At the DFT-LDA level, AlGaGe2Mn2 in P4mm (-1.6% (110) biaxial strain) shows a net magnetic moment μ of 0.51 Bohr magnetons per atom.

According to DFT (PBE), Bi4TeSe in P-3m1 (remark: doubtful: it includes the strain energy of another functional's geometry) has a ΔE_f of -0.10 eV/atom.

At the DFT (PBE) level, CaGe2Sc2 in P4mm shows a cell volume per atom of 30.5 Å³/atom.

According to DFT (PBEsol), HfSb in Pm-3m (with the lattice vectors of HfPb) has a DOS near E_F (about ±0.2 eV) of 1.112 states/eV per atom and an average Fermi velocity of 4.390 10⁵ m/s.